Task: estimate the HSE06 on r2SCAN+rVV10 geometries result for polar orthorhombic Hf$_{0.5}$Zr$_{0.5}$O$_2$ (space group 29) with cation-site Sr at 6.25% and compensating O vacancies on 3.12% of the O sublattice (lattice-matched to the polar phase's (001) plane under +2% biaxial strain, own minimum-energy orientation, cation disorder from a single Hf$_{15}$Zr$_{15}$Sr$_2$O$_{62}$ SQS) (remark: not checked against measurements).
Answer: highest filled level relative to the polar Pca21 film's (aligned at the anions) -0.03 eV and lowest empty level relative to the polar Pca21 film's (aligned at the anions) 0.08 eV

Task: estimate the HSE06 on r2SCAN+rVV10 geometries result for polar orthorhombic HfO$_2$ (space group 29) with cation-site Mg at 3.12% and compensating O vacancies on 1.56% of the O sublattice (lattice-matched to the polar phase's (001) plane under +2% biaxial strain, own minimum-energy orientation, cation disorder from a single Hf$_{31}$MgO$_{63}$ SQS) (remark: not checked against measurements).
Answer: highest filled level relative to the polar Pca21 film's (aligned at the anions) -0.01 eV and lowest empty level relative to the polar Pca21 film's (aligned at the anions) 0.05 eV